Computed values

Crystal	Symmetry	System	Functional	Remark	Defect formation energy [eV]
Pd2Sc2Ca	P4/mbm, #127	neutral interstitial H atom, 30-atom simulation cell, with respect to the elemental phases	WC	doubtful: it includes the strain energy of another functional's geometry	-0.82
NiCoCuS4	Imma, #74	neutral Cu vacancy, 28-atom simulation cell, with respect to the elemental phases	DFT (LDA)	doubtful: it includes the strain energy of another functional's geometry	1.36
Ti3LiO6	R3, #146	neutral Li vacancy, 40-atom simulation cell, with respect to the elemental phases	PET-OMat-S (machine-learned potential)	-	2.03
Cu3Pt2	Pm, #6	neutral Pt on the Cu site (site 1 of 6), 30-atom simulation cell, Cu-rich chemical potentials	r2SCAN+SOC	doubtful: it includes the strain energy of another functional's geometry	0.19
Sc2AgGa2	P4/mbm	neutral Sc vacancy, 30-atom cell, from the pure elements	MS0	doubtful: it includes the strain energy of another functional's geometry	3.25
FrAuSe	Cmcm	neutral Au vacancy, 24-atom cell, from the pure elements	DFT (r2SCAN)	-	1.20
Mo5Nb3CN7	Pm, #6	neutral Nb on the Mo site (site 1 of 5), 32-atom simulation cell, with respect to the elemental phases	r2SCAN+SOC	doubtful: it includes the strain energy of another functional's geometry	-1.47
ZnPd6Mo	P4/mmm, #123	neutral Zn on the Mo site, 32-atom simulation cell, with respect to the elemental phases	DFT-PBEsol	-	-1.09
Sn7Fe3	Im-3m, #229	neutral Fe vacancy, 40-atom simulation cell, Sn-rich chemical potentials	SCAN+rVV10	doubtful: it includes the strain energy of another functional's geometry	0.31
NbScSi	I4/mmm, #139	neutral Sc on the Nb site, 30-atom simulation cell, with respect to the elemental phases	rev-vdW-DF2	doubtful: it includes the strain energy of another functional's geometry	-0.01
Co5Ru3	Cmm2, #35	neutral Co vacancy (next to 8 Co and 4 Ru), 32-atom simulation cell, Ru-rich chemical potentials	DFT-PBEsol	-	2.33
Rh5V3	Amm2, #38	neutral vanadium vacancy (site 2 of 3), 32-atom simulation cell, Rh-rich chemical potentials	r2SCAN+D3(BJ)-ATM	doubtful: the cells may be in different spin or electronic states, so their differences needn't come from the stated change	0.79